DFT results

| compound | symmetry | system | method | remark | ¹⁷⁷Hf A-tensor eigenvalue of smallest magnitude [MHz] | ¹⁷⁷Hf HFC principal value A_ii (second largest in magnitude) [MHz] | ¹⁷⁷Hf HFC principal value A_ii (greatest in magnitude) [MHz] |
|---|---|---|---|---|---|---|---|
| monoclinic hafnium oxide | P2_1/c | W–vacancy complex (W_Hf–Vac_O), charge -1, spin 3/2, on the O site with 3 Hf at a mean 2.08 Å, about C1 symmetry, nucleus: Hf with 7 O at 2.05 to 2.25 Å, 3.31 Å from the atom with the most spin | DFT-HSE06 | hardly checked against measurements for such a metal; the isotropic part lacks core polarization | 4.84 | 5.15 | 5.45 |